1. RuHCl6 (space group C2/m, no. 12), P = 2 GPa: SCAN largest local spin magnetic moment μ_spin 1.751 μ_B
2. VCdMgO4 (space group Cm, no. 8): r²SCAN+D3(BJ) largest local spin magnetic moment μ_spin 0.847 μ_B
3. AlNiO3 (space group R-3, no. 148): HSE06 largest local spin magnetic moment μ_spin 1.223 μ_B
4. Fe3CrZr2 (space group R-3m, no. 166): PBEsol+SOC (remark: not the ground state; doubtful: the result may owe much to the strain of another method's geometry) largest local spin magnetic moment μ_spin 1.671 μ_B